r2SCAN meta-GGA gives Al2GaLa2Si (P-6m2) a resistivity times mean free path along worst axis of 27.1 ×10⁻¹⁶ Ω m².
r2SCAN meta-GGA gives AgCu3Pd3 (P63/m) a resistivity times mean free path along worst axis of 14.0 ×10⁻¹⁶ Ω m².
r2SCAN meta-GGA predicts that CaPtTi (P4/nmm) has a resistivity times mean free path along worst axis of 52.0 ×10⁻¹⁶ Ω m².
r2SCAN meta-GGA predicts that Bi2TeZr3 (Cmcm) has a resistivity times mean free path along worst axis of 101 ×10⁻¹⁶ Ω m².
r2SCAN meta-GGA predicts that Pd3Zn (Pmmn) has a resistivity times mean free path along worst axis of 22.0 ×10⁻¹⁶ Ω m².
r2SCAN meta-GGA gives Al2FeNi (P4/mmm) a resistivity times mean free path along worst axis of 28.9 ×10⁻¹⁶ Ω m².
r2SCAN meta-GGA gives CaAu3In2 (P6/mmm) a resistivity times mean free path along worst axis of 20.5 ×10⁻¹⁶ Ω m².
r2SCAN meta-GGA gives SiY2 (Pnma) a resistivity times mean free path along worst axis of 89.8 ×10⁻¹⁶ Ω m² and a spin polarisation of current of 28 %.
r2SCAN meta-GGA predicts that MgPdGa4 (Cmcm) has a resistivity times mean free path along worst axis of 18.4 ×10⁻¹⁶ Ω m².
r2SCAN+rVV10 gives CrTe2 (Cmce) a resistivity times mean free path along worst axis of 46.4 ×10⁻¹⁶ Ω m² and a spin polarisation of current of 14 %.
r2SCAN meta-GGA gives PdSr2Zn7 (P-4m2) a resistivity times mean free path along worst axis of 21.0 ×10⁻¹⁶ Ω m².
r2SCAN meta-GGA predicts that Rh3Y5 (P-1) has a resistivity times mean free path along worst axis of 35.6 ×10⁻¹⁶ Ω m².